## P21/c monoclinic phase of Hf0.5Zr0.5O2 with Sn dopants occupying 6.25% of cation sites, clamped to the polar phase's (001) plane at +2% biaxial strain, in its own lowest orientation, one quasi-random Hf15Zr15Sn2O64 cell
LDA results
remark: not checked against measurements
shortest pseudocubic lattice parameter: 5.088 angstrom
pseudocubic lattice parameter bpc, with apc ≤ bpc ≤ cpc: 5.095 angstrom
longest edge of the pseudocubic cell: 5.305 angstrom

## P21/c monoclinic phase of HfO2 with B dopants at 12.5% of cation sites and charge-neutralizing O vacancies at 3.12% of sites, stress-free, one quasi-random Hf28B4O62 cell
HSE results
remark: not checked against measurements
shortest pseudocubic lattice parameter: 5.136 angstrom
pseudocubic lattice parameter bpc, with apc ≤ bpc ≤ cpc: 5.138 angstrom
longest edge of the pseudocubic cell: 5.282 angstrom

## Gd,Ta co-doped antipolar orthorhombic Pbca HfO2 with 3.12% Gd and 3.12% Ta on the cation sites, stress-free, one quasi-random Hf30GdTaO64 cell
r2SCAN+rVV10 results
remark: not checked against measurements
shortest pseudocubic lattice parameter: 5.000 angstrom
pseudocubic lattice parameter bpc, with apc ≤ bpc ≤ cpc: 5.055 angstrom
longest edge of the pseudocubic cell: 5.226 angstrom

## cerium-doped o-HfO2 (Pbcn), dopant content 6.25% of cation sites, stress-free, one quasi-random Hf30Ce2O64 cell
r2SCAN+rVV10 results
shortest pseudocubic lattice parameter: 4.946 angstrom
pseudocubic lattice parameter bpc, with apc ≤ bpc ≤ cpc: 5.216 angstrom
longest edge of the pseudocubic cell: 5.700 angstrom

## tetragonal (P42/nmc) ZrO2 with Se on 1.56% of the anion sites, stress-free, Zr32O63Se cell
r2SCAN+rVV10 results
remark: not checked against measurements; the tetragonal cell is distorted, and is tetragonal only on average
shortest pseudocubic lattice parameter: 5.118 angstrom
pseudocubic lattice parameter bpc, with apc ≤ bpc ≤ cpc: 5.119 angstrom
longest edge of the pseudocubic cell: 5.264 angstrom

## P21/c monoclinic phase of Hf0.5Zr0.5O2 with Si dopants occupying 6.25% of cation sites, clamped to the polar phase's (001) plane at -1% biaxial strain, in its own lowest orientation, one quasi-random Hf15Zr15Si2O64 cell
GGA-PBEsol results
remark: not checked against measurements; the monoclinic phase is strongly distorted
shortest pseudocubic lattice parameter: 4.968 angstrom
pseudocubic lattice parameter bpc, with apc ≤ bpc ≤ cpc: 5.230 angstrom
longest edge of the pseudocubic cell: 5.363 angstrom

## Sr-doped tetragonal ZrO2 (P42/nmc, 6.25% cation substitution, 3.12% of O sites vacant for charge compensation) with dopants sequentially filling adjacent cation planes perpendicular to the b axis of the polar phase, stress-free, Zr30Sr2O62 cell
r²SCAN results
remark: not checked against measurements
shortest pseudocubic lattice parameter: 5.142 angstrom
pseudocubic lattice parameter bpc, with apc ≤ bpc ≤ cpc: 5.152 angstrom
longest edge of the pseudocubic cell: 5.166 angstrom

## tetragonal (P42/nmc) ZrO2 doped with Ge on 3.12% of the cation sites, plus uncompensated vacancies on 3.12% of the O sites, stress-free, one quasi-random Zr31GeO62 cell
r2SCAN+rVV10 results
remark: not checked against measurements
shortest pseudocubic lattice parameter: 5.082 angstrom
pseudocubic lattice parameter bpc, with apc ≤ bpc ≤ cpc: 5.082 angstrom
longest edge of the pseudocubic cell: 5.192 angstrom

## magnesium-doped tetragonal ZrO2 (space group P42/nmc) with Mg on 3.12% of its cation sites and compensating vacancies on 1.56% of its O sites, clamped to the polar phase's (111) plane at +1% biaxial strain, in its own lowest orientation, one quasi-random Zr31MgO63 cell
r2SCAN+rVV10 results
remark: not checked against measurements
shortest pseudocubic lattice parameter: 5.098 angstrom
pseudocubic lattice parameter bpc, with apc ≤ bpc ≤ cpc: 5.099 angstrom
longest edge of the pseudocubic cell: 5.212 angstrom

## non-ferroelectric orthorhombic HfO2 with Pbcn symmetry, clamped to the polar phase's (101) plane at +1% biaxial strain, in its own lowest orientation
GGA-PBEsol results
remark: not checked against measurements
shortest pseudocubic lattice parameter: 5.068 angstrom
pseudocubic lattice parameter bpc, with apc ≤ bpc ≤ cpc: 5.121 angstrom
longest edge of the pseudocubic cell: 5.529 angstrom

## antipolar orthorhombic (Pbca) Hf0.5Zr0.5O2 with La on 12.5% of the cation sites and Ta on 12.5% of the cation sites, stress-free, one quasi-random Hf12Zr12La4Ta4O64 cell
LDA results
remark: not checked against measurements
shortest pseudocubic lattice parameter: 5.036 angstrom
pseudocubic lattice parameter bpc, with apc ≤ bpc ≤ cpc: 5.078 angstrom
longest edge of the pseudocubic cell: 5.226 angstrom

## Ca/Ta co-substituted ZrO2 (monoclinic, P21/c) with cation fractions of 3.12% and 6.25%, respectively, stress-free, one quasi-random Zr29Ta2CaO64 cell
r²SCAN results
remark: not checked against measurements
shortest pseudocubic lattice parameter: 5.149 angstrom
pseudocubic lattice parameter bpc, with apc ≤ bpc ≤ cpc: 5.222 angstrom
longest edge of the pseudocubic cell: 5.326 angstrom

## P21/c monoclinic phase of ZrO2 with Nd dopants at 12.5% of cation sites and charge-neutralizing O vacancies at 3.12% of sites, stress-free, one quasi-random Zr28Nd4O62 cell
HSE results
remark: not checked against measurements
shortest pseudocubic lattice parameter: 5.212 angstrom
pseudocubic lattice parameter bpc, with apc ≤ bpc ≤ cpc: 5.247 angstrom
longest edge of the pseudocubic cell: 5.364 angstrom

## ZrO2 in the monoclinic P21/c structure, Ge content 6.25% of cation sites, uncompensated oxygen-vacancy content 1.56% of oxygen sites, stress-free, one quasi-random Zr30Ge2O63 cell
HSE results
remark: not checked against measurements
shortest pseudocubic lattice parameter: 5.138 angstrom
pseudocubic lattice parameter bpc, with apc ≤ bpc ≤ cpc: 5.185 angstrom
longest edge of the pseudocubic cell: 5.336 angstrom

## antipolar orthorhombic (Pbca) ZrO2 with Lu on 12.5% of the cation sites and Nb on 12.5% of the cation sites, stress-free, one quasi-random Zr24Lu4Nb4O64 cell
r²SCAN results
remark: not checked against measurements
shortest pseudocubic lattice parameter: 5.041 angstrom
pseudocubic lattice parameter bpc, with apc ≤ bpc ≤ cpc: 5.101 angstrom
longest edge of the pseudocubic cell: 5.263 angstrom

## antipolar o-ZrO2 (Pbca) with 6.25% Al cation substitution compensated by 1.56% vacancies on the O sublattice, clamped to the polar phase's (111) plane at -1% biaxial strain, in its own lowest orientation, one quasi-random Zr30Al2O63 cell
r2SCAN+rVV10 results
remark: not checked against measurements
shortest pseudocubic lattice parameter: 5.028 angstrom
pseudocubic lattice parameter bpc, with apc ≤ bpc ≤ cpc: 5.067 angstrom
longest edge of the pseudocubic cell: 5.211 angstrom

## gadolinium and fluorine co-doped monoclinic ZrO2 (P21/c) with cation-site and anion-site dopant fractions of 3.12% and 1.56% respectively, stress-free, one quasi-random Zr31GdO63F cell
LDA results
remark: not checked against measurements
shortest pseudocubic lattice parameter: 5.100 angstrom
pseudocubic lattice parameter bpc, with apc ≤ bpc ≤ cpc: 5.189 angstrom
longest edge of the pseudocubic cell: 5.252 angstrom

## barium-doped tetragonal ZrO2 (space group P42/nmc) with Ba on 6.25% of its cation sites and compensating vacancies on 3.12% of its O sites, clamped to the polar phase's (111) plane at -2% biaxial strain, in its own lowest orientation, one quasi-random Zr30Ba2O62 cell
r2SCAN+rVV10 results
remark: not checked against measurements; the tetragonal cell is distorted, and is tetragonal only on average
shortest pseudocubic lattice parameter: 5.101 angstrom
pseudocubic lattice parameter bpc, with apc ≤ bpc ≤ cpc: 5.148 angstrom
longest edge of the pseudocubic cell: 5.200 angstrom

## ZrO2, o-phase, Pbca, antipolar, clamped to the polar phase's (001) plane at +3% biaxial strain, in its own lowest orientation
GGA-PBEsol results
remark: not checked against measurements
shortest pseudocubic lattice parameter: 4.894 angstrom
pseudocubic lattice parameter bpc, with apc ≤ bpc ≤ cpc: 5.202 angstrom
longest edge of the pseudocubic cell: 5.415 angstrom

## antipolar o-Hf0.5Zr0.5O2 (Pbca) with 12.5% Sm cation substitution compensated by 3.12% vacancies on the O sublattice, stress-free, one quasi-random Hf14Zr14Sm4O62 cell
LDA results
remark: not checked against measurements
shortest pseudocubic lattice parameter: 5.049 angstrom
pseudocubic lattice parameter bpc, with apc ≤ bpc ≤ cpc: 5.095 angstrom
longest edge of the pseudocubic cell: 5.189 angstrom

## non-polar orthorhombic (Pbcn) Hf0.5Zr0.5O2 with Ta on 6.25% of the cation sites and N on 3.12% of the anion sites, stress-free, one quasi-random Hf15Zr15Ta2O62N2 cell
r2SCAN+rVV10 results
remark: not checked against measurements
shortest pseudocubic lattice parameter: 4.944 angstrom
pseudocubic lattice parameter bpc, with apc ≤ bpc ≤ cpc: 5.193 angstrom
longest edge of the pseudocubic cell: 5.687 angstrom

## La/F co-doped HfO2 (antipolar o-phase, Pbca, 3.12% La on cation sites, 1.56% F on anion sites), stress-free, one quasi-random Hf31LaO63F cell
LDA results
remark: not checked against measurements
shortest pseudocubic lattice parameter: 4.974 angstrom
pseudocubic lattice parameter bpc, with apc ≤ bpc ≤ cpc: 5.024 angstrom
longest edge of the pseudocubic cell: 5.189 angstrom

## Sc/Ta co-substituted Hf0.5Zr0.5O2 (monoclinic, P21/c) with cation fractions of 12.5% and 12.5%, respectively, stress-free, one quasi-random Hf12Zr12Sc4Ta4O64 cell
GGA-PBEsol results
remark: not checked against measurements
shortest pseudocubic lattice parameter: 5.084 angstrom
pseudocubic lattice parameter bpc, with apc ≤ bpc ≤ cpc: 5.168 angstrom
longest edge of the pseudocubic cell: 5.256 angstrom

## tetragonal P42/nmc ZrO2 with La and Ta substituting 12.5% and 12.5% of the cations, respectively, stress-free, one quasi-random Zr24La4Ta4O64 cell
r2SCAN+rVV10 results
remark: not checked against measurements
shortest pseudocubic lattice parameter: 5.162 angstrom
pseudocubic lattice parameter bpc, with apc ≤ bpc ≤ cpc: 5.171 angstrom
longest edge of the pseudocubic cell: 5.237 angstrom